DFT results

PBEsol run on AlN (wurtzite), (0001) thin film under +2% biaxial strain (remark: the same calculation in r2SCAN+rVV10 missed its lab check) finished: electromechanical coupling coefficient k_t² = 13.0 %
PBEsol run on wurtzite-type ZnO with calcium substituted on 8.33% of the cation sites, no applied stress, one SQS realization with cell contents Zn44Ca4O48 (remark: not checked against measurements) finished: electromechanical coupling coefficient k_t² = 9.9 %